Calculated properties

Within DFT (PBEsol), the band of the O-H stretch of weakly hydrogen-bonded OH bonded to Si (4 modes per cell) at the reacting site before the step O-MoOCl3* + NH3 → O-MoOCl2(NH2)* + HCl (earlier: MoOCl4 binds at O-H and loses Cl as HCl) on α-cristobalite SiO2(101) surface with 4.9 single silanol groups per nm² (supercell cross-section 1.6 nm²) (remark: such values missed their lab check in r2SCAN+rVV10) is found to have an intensity-weighted centroid of the harmonic frequencies of 3593 cm⁻¹.